Calculated properties

According to N12, CdCN2 (R-3m) (+3% shear strain between [0001] and [11-20]) has a softest optical mode frequency at q = 0 (negative if unstable) of 176.8 cm⁻¹.
According to LDA, rocksalt scandium monoselenide (No. 225) ((001) biaxial strain, ε = -2%) has a softest optical mode frequency at q = 0 (negative if unstable) of 245.4 cm⁻¹.